Simulation summary

We ran HISS on Pd₃In (Pm3̄m) and found that its theoretical band gap is 0.0 eV. When LaAgF4 (P4/mmm) is calculated with HSE, the theoretical band gap is 4.9 eV. Experimentally, bulk CdTe (zincblende, F-43m) has a band gap of 1.49 eV (298 K, direct). We ran HSE on the (010) surface plane of cadmium(II) telluride (CdTe) (Pbca) (9.2 Å thick) and found that its theoretical band gap is 2.4 eV. We ran HISS on the Ni₄ZnAl(100) surface (C2/m) (11.5 Å thick) and found that its theoretical band gap is 0.0 eV. When the GeSiC(010) surface (Cm) (9.9 Å thick) is calculated with r²SCAN, the theoretical band gap is 0.0 eV. When MgZr₃N₄ (I4/mmm) is calculated with HISS, the theoretical band gap is 0.0 eV. When MgTe (phase not stated) is measured, the band gap is 3.5 eV (approximate). When B8 magnesium telluride is calculated with DFT-LDA, the theoretical band gap is 0.8 eV. We ran GW (G₀W₀@r²SCAN) on a nanosheet of ZrTiSe₄ and found that its theoretical band gap is 1.0 eV. When the Nb₆Mo₅Rh(001) surface (Immm) (20.3 Å thick) is calculated with HSE12, the theoretical band gap is 0.0 eV. When Ca₂CdAsBi (Cmc2₁) is calculated with GW (G₀W₀@PBEsol), the theoretical band gap is 0.6 eV. We ran r²SCAN on the Ba₄SSe₃(112̄0) surface (R3̄m) (6.9 Å thick) and found that its theoretical band gap is 1.5 eV. We ran GGA-PBEsol on the (100) surface of MgAgZn2 (I-4m2) (8.2 Å film) and found that its theoretical band gap is 0.0 eV. We ran HSE12 on the NaF₃(112̄0) surface (R3̄m) (3.7 Å thick) and found that its theoretical band gap is 5.3 eV. We ran r²SCAN on the Ba₃LaS₄(110) surface (P2/c) (11.1 Å thick) and found that its theoretical band gap is 0.0 eV. We ran HSEsol on a nanosheet of magnesium diiodide (MgI₂) (P3m1) (1L) and found that its theoretical band gap is 4.6 eV. When the (11-20) surface of PtNi2Cu3 (P-6m2) (5.2 Å film) is calculated with HSE, the theoretical band gap is 0.0 eV. We ran HSE on a (10-11) film of IrPd2Sn4 (about 11 Å thick (on the ordered crystal's own axes), with Pb for the outermost Sn) and found that its theoretical band gap is 0.0 eV. When the SnGe(0001) surface (P6₃/mmc) (slab thickness 21.2 Å, H-passivated) is calculated with r²SCAN+D3(BJ) (remark: doubtful: the gap is so narrow that the bands may be crossed or inverted), the theoretical band gap is 0.1 eV. When the CaSn₂Te₃(112̄0) surface (P3̄m1) (8.9 Å thick) is calculated with HSE, the theoretical band gap is 1.6 eV. When In2GaSbP2 (C2/m) is calculated with GGA-PBEsol, the theoretical band gap is 0.0 eV. When the TlHF₂(100) surface (I4/mcm) (11.7 Å thick) is calculated with HSE, the theoretical band gap is 4.9 eV. When the GaAl₄PSb₄(100) surface (Imm2) (4.3 Å thick) is calculated with HISS, the theoretical band gap is 2.4 eV. When Zr₄Cd₂O (P1̄) is calculated with HSE, the theoretical band gap is 0.0 eV. When the (100) surface plane of indium(III) arsenate (InAsO₄) (I4₁/amd) (10.3 Å thick) is calculated with GAM, the theoretical band gap is 2.0 eV.